Simulation summary

According to r2SCAN, BaO11Ta4 (R32) has a shear modulus of 40.0 GPa, a modulus of elasticity in tension of 112 GPa, a negative ratio of transverse to axial strain of 0.40, a density of 8.17 g/cc, a bulk modulus of 189 GPa and a Ranganathan–Ostoja-Starzewski anisotropy index of 29.
According to r2SCAN, GaIrNiTa (I-4m2) has a shear modulus of 77.1 GPa, a modulus of elasticity in tension of 209 GPa, a negative ratio of transverse to axial strain of 0.35, a density of 14.6 g/cc, a bulk modulus of 234 GPa and a Ranganathan–Ostoja-Starzewski anisotropy index of 0.65.
At the r2SCAN+rVV10 level, C15H8BrNS2 (P-1) shows a shear modulus of 4.8 GPa, a modulus of elasticity in tension of 12.7 GPa, a negative ratio of transverse to axial strain of 0.32, a density of 1.82 g/cc, a bulk modulus of 11.0 GPa and a Ranganathan–Ostoja-Starzewski anisotropy index of 9.0.
According to r2SCAN+rVV10, Mg2Sb2Yb (P-3m1) has a shear modulus of 31.2 GPa, a modulus of elasticity in tension of 76.7 GPa, a negative ratio of transverse to axial strain of 0.23, a density of 5.62 g/cc, a bulk modulus of 46.7 GPa and a Ranganathan–Ostoja-Starzewski anisotropy index of 0.17.
At the r2SCAN+rVV10 level, Ba2SSe3Si (P2_1/m) shows a shear modulus of 14.5 GPa, a modulus of elasticity in tension of 37.5 GPa, a negative ratio of transverse to axial strain of 0.29, a density of 4.63 g/cc, a bulk modulus of 28.6 GPa and a Ranganathan–Ostoja-Starzewski anisotropy index of 2.5.
According to r2SCAN, AgAu3Ba2Ga4 (P-4m2) has a shear modulus of 18.1 GPa, a modulus of elasticity in tension of 49.7 GPa, a negative ratio of transverse to axial strain of 0.38, a density of 9.08 g/cc, a bulk modulus of 66.6 GPa and a Ranganathan–Ostoja-Starzewski anisotropy index of 1.7.
At the r2SCAN level, CuLaSb (P6_3/mmc) shows a shear modulus of 45.4 GPa, a modulus of elasticity in tension of 112 GPa, a negative ratio of transverse to axial strain of 0.24, a density of 7.22 g/cc, a bulk modulus of 70.9 GPa and a Ranganathan–Ostoja-Starzewski anisotropy index of 0.28.
According to r2SCAN, MgPt5Sb (P4/mmm) has a shear modulus of 73.8 GPa, a modulus of elasticity in tension of 196 GPa, a negative ratio of transverse to axial strain of 0.33, a density of 15.7 g/cc, a bulk modulus of 189 GPa and a Ranganathan–Ostoja-Starzewski anisotropy index of 0.35.
At the r2SCAN level, CoIrNbRu (Pmmm) shows a shear modulus of 135 GPa, a modulus of elasticity in tension of 344 GPa, a negative ratio of transverse to axial strain of 0.28, a density of 13.3 g/cc, a bulk modulus of 256 GPa and a Ranganathan–Ostoja-Starzewski anisotropy index of 0.87.
At the r2SCAN+rVV10 level, Tm2Te5 (Cmcm) shows a shear modulus of 26.2 GPa, a modulus of elasticity in tension of 67.4 GPa, a negative ratio of transverse to axial strain of 0.29, a density of 8.06 g/cc, a bulk modulus of 49.4 GPa and a Ranganathan–Ostoja-Starzewski anisotropy index of 1.4.
At the r2SCAN level, AsLaPdRhSb (P4/nmm) shows a shear modulus of 42.1 GPa, a modulus of elasticity in tension of 113 GPa, a negative ratio of transverse to axial strain of 0.34, a density of 8.74 g/cc, a bulk modulus of 121 GPa and a Ranganathan–Ostoja-Starzewski anisotropy index of 0.09.
According to r2SCAN, Fe4NdSb12 skutterudite has a shear modulus of 60.0 GPa, a modulus of elasticity in tension of 143 GPa, a negative ratio of transverse to axial strain of 0.19, a density of 7.86 g/cc, a bulk modulus of 76.4 GPa and a Ranganathan–Ostoja-Starzewski anisotropy index of 0.28.
At the r2SCAN level, Ag13Mg3 (P4mm) shows a shear modulus of 32.3 GPa, a modulus of elasticity in tension of 86.7 GPa, a negative ratio of transverse to axial strain of 0.34, a density of 8.80 g/cc, a bulk modulus of 92.0 GPa and a Ranganathan–Ostoja-Starzewski anisotropy index of 1.5.
At the r2SCAN level, Bi4Pd5 (C2/m) shows a shear modulus of 21.4 GPa, a modulus of elasticity in tension of 60.1 GPa, a negative ratio of transverse to axial strain of 0.41, a density of 12.1 g/cc, a bulk modulus of 107 GPa and a Ranganathan–Ostoja-Starzewski anisotropy index of 1.4.
According to r2SCAN, Nb5Pd2Ta4 (P-1) has a shear modulus of 56.2 GPa, a modulus of elasticity in tension of 153 GPa, a negative ratio of transverse to axial strain of 0.36, a density of 12.2 g/cc, a bulk modulus of 189 GPa and a Ranganathan–Ostoja-Starzewski anisotropy index of 0.06.
At the r2SCAN level, Ag3Ca4Cu (Pmm2) shows a shear modulus of 16.3 GPa, a modulus of elasticity in tension of 42.9 GPa, a negative ratio of transverse to axial strain of 0.32, a density of 4.36 g/cc, a bulk modulus of 38.3 GPa and a Ranganathan–Ostoja-Starzewski anisotropy index of 0.59.
At the r2SCAN+U level, BaEuFe2O5 (P4/mmm) shows a shear modulus of 75.6 GPa, a modulus of elasticity in tension of 193 GPa, a negative ratio of transverse to axial strain of 0.27, a density of 6.75 g/cc, a bulk modulus of 137 GPa and a Ranganathan–Ostoja-Starzewski anisotropy index of 0.66.
At the r2SCAN level, Sr2NiAuIn4 (Amm2) shows a shear modulus of 26.8 GPa, a modulus of elasticity in tension of 68.2 GPa, a negative ratio of transverse to axial strain of 0.27, a density of 7.44 g/cc, a bulk modulus of 47.5 GPa and a Ranganathan–Ostoja-Starzewski anisotropy index of 0.81.
When V2O5 (Pmmn) is measured, the density is 3.36 g/cm³ (293 K) and the bulk modulus is 50 GPa. At the r2SCAN+rVV10 level, V2O5 (P21/c) shows a shear modulus of 13.2 GPa, a modulus of elasticity in tension of 33.1 GPa, a negative ratio of transverse to axial strain of 0.25, a density of 3.08 g/cc, a bulk modulus of 17.7 GPa and a Ranganathan–Ostoja-Starzewski anisotropy index of 2.6.
At the r2SCAN level, BaPd2Zn2 (I4/mmm) shows a shear modulus of 21.1 GPa, a modulus of elasticity in tension of 57.5 GPa, a negative ratio of transverse to axial strain of 0.36, a density of 7.54 g/cc, a bulk modulus of 68.3 GPa and a Ranganathan–Ostoja-Starzewski anisotropy index of 1.3.
According to r2SCAN, NbRh (Pmma) has a shear modulus of 69.3 GPa, a modulus of elasticity in tension of 189 GPa, a negative ratio of transverse to axial strain of 0.37, a density of 10.4 g/cc, a bulk modulus of 235 GPa and a Ranganathan–Ostoja-Starzewski anisotropy index of 0.78.
At the r2SCAN level, Ag4LaSi2 (Cmmm) shows a shear modulus of 41.7 GPa, a modulus of elasticity in tension of 109 GPa, a negative ratio of transverse to axial strain of 0.31, a density of 7.78 g/cc, a bulk modulus of 96.9 GPa and a Ranganathan–Ostoja-Starzewski anisotropy index of 0.63.
At the r2SCAN level, HgMgS2 (I-42d) shows a shear modulus of 17.7 GPa, a modulus of elasticity in tension of 48.3 GPa, a negative ratio of transverse to axial strain of 0.36, a density of 4.95 g/cc, a bulk modulus of 58.9 GPa and a Ranganathan–Ostoja-Starzewski anisotropy index of 1.3.
According to r2SCAN, AlInY3 (Cmcm) has a shear modulus of 34.1 GPa, a modulus of elasticity in tension of 85.5 GPa, a negative ratio of transverse to axial strain of 0.25, a density of 5.07 g/cc, a bulk modulus of 57.1 GPa and a Ranganathan–Ostoja-Starzewski anisotropy index of 1.7.
At the r2SCAN+U level, ScTiV2O6 (R3) shows a shear modulus of 79.5 GPa, a modulus of elasticity in tension of 211 GPa, a negative ratio of transverse to axial strain of 0.33, a density of 4.52 g/cc, a bulk modulus of 202 GPa and a Ranganathan–Ostoja-Starzewski anisotropy index of 0.01.
According to r2SCAN, Al6Ba2CuPd (R-3m) has a shear modulus of 40.4 GPa, a modulus of elasticity in tension of 99.9 GPa, a negative ratio of transverse to axial strain of 0.24, a density of 4.42 g/cc, a bulk modulus of 62.9 GPa and a Ranganathan–Ostoja-Starzewski anisotropy index of 0.33.
According to r2SCAN, WPt2Si3 (Pmc21) has a shear modulus of 106 GPa, a modulus of elasticity in tension of 273 GPa, a negative ratio of transverse to axial strain of 0.29, a density of 12.4 g/cc, a bulk modulus of 216 GPa and a Ranganathan–Ostoja-Starzewski anisotropy index of 0.38.
According to r2SCAN+U, BaMn2O4 (P2_1/m) has a shear modulus of 40.9 GPa, a modulus of elasticity in tension of 108 GPa, a negative ratio of transverse to axial strain of 0.32, a density of 5.29 g/cc, a bulk modulus of 91.2 GPa and a Ranganathan–Ostoja-Starzewski anisotropy index of 2.1.
According to r2SCAN, InMgSr4 (P4/mmm) has a shear modulus of 12.6 GPa, a modulus of elasticity in tension of 30.9 GPa, a negative ratio of transverse to axial strain of 0.22, a density of 3.22 g/cc, a bulk modulus of 18.4 GPa and a Ranganathan–Ostoja-Starzewski anisotropy index of 0.48.
According to r2SCAN, AlCu2GaIr2Ti2 (P-4m2) has a shear modulus of 53.2 GPa, a modulus of elasticity in tension of 146 GPa, a negative ratio of transverse to axial strain of 0.38, a density of 10.5 g/cc, a bulk modulus of 195 GPa and a Ranganathan–Ostoja-Starzewski anisotropy index of 3.6.
According to r2SCAN, HfSeTi2 (Cmcm) has a shear modulus of 76.9 GPa, a modulus of elasticity in tension of 195 GPa, a negative ratio of transverse to axial strain of 0.27, a density of 8.44 g/cc, a bulk modulus of 138 GPa and a Ranganathan–Ostoja-Starzewski anisotropy index of 0.20.
At the r2SCAN level, Ba2Mg (I4/mmm) shows a shear modulus of 8.2 GPa, a modulus of elasticity in tension of 20.1 GPa, a negative ratio of transverse to axial strain of 0.22, a density of 3.27 g/cc, a bulk modulus of 12.0 GPa and a Ranganathan–Ostoja-Starzewski anisotropy index of 0.50.